First-principles data

ordered ZrTe0.5Se0.5 (space group Pmc2_1, #26) by optB86b-vdW (remark: doubtful: the cell and its end members may not have kept one structure) -> ΔE_mix vs. Pnma ZrTe and Pnma ZrSe 59.88 meV per atom